Computed values

PBEsol run on cubic GaAs (space group No. 216), constant hydrostatic P = −2 GPa, (111)[11-2] shear, other σ_ij relaxed, stress and strain referenced to the state under P alone finished: shear force per unit deformed area at 21% shear strain = 4.81 GPa, shear force per unit deformed area at 24.5% shear strain = 5.10 GPa, shear force per unit deformed area at 28% shear strain = 5.22 GPa, shear force per unit deformed area at 31.5% shear strain = 5.24 GPa, shear force per unit deformed area at 35% shear strain = 5.18 GPa, shear force per unit deformed area at 38.5% shear strain = 5.08 GPa
r2SCAN run on Si (space group No. 227), ordered alloy with germanium at a site fraction x = 1/16 on the silicon sublattice, neutral Si15Ge supercell, space group F-43m, (111)[11-2] shear, all other stress components relaxed finished: shear force per unit deformed area at 35% shear strain = 9.04 GPa, shear force per unit deformed area at 38.5% shear strain = 9.24 GPa, shear force per unit deformed area at 42% shear strain = 9.03 GPa, shear force per unit deformed area at 45.5% shear strain = 8.37 GPa